an As vacancy near the Al2O3/In-terminated InAs(001) interface (2.0 Å from interface 1 into the InAs, whose upper (001) face is cation-terminated and abuts Al2O3) was studied in HISS (remark: one site in one model; shallow levels aren't counted; a nearby site is lower; a lower state of another sort isn't counted; includes a wider rearrangement of the stack; the defect moves or rebonds away from this site), where its lowest-energy charge state with the Fermi level at the InAs valence band edge equals 3 e and its stable charge q at the InAs conduction-band edge Fermi level position equals 1 e.